{"compound": "AlN (aluminum nitride)", "system": "complex formed by a calcium atom occupying an aluminum lattice site and a boron atom occupying an aluminum lattice site, defect charge 0, Cs point symmetry", "method": "RPBE at r2SCAN's lattice", "bond length B-N (the shortest at the defect) [Å]": 1.445}